Computed values

Ba2LuRuO6 (Fm-3m, cubic)
functional: r²SCAN and HSE06
frequency of the most intense IR-active phonon: 533 cm⁻¹
highest infrared intensity among the vibrational modes: 6501 km/mol
total infrared intensity: 12844 km/mol
highest polar LO phonon frequency: 715 cm⁻¹

BaAg2O2 (I41/amd)
functional: r2SCAN
distance between the nearest silver and oxygen atoms: 2.08 Å
distance between the nearest barium and oxygen atoms: 2.58 Å